Simulation summary

- antifluorite ORb₂: HSE06+D3 net magnetization 0.00 Bohr magnetons per atom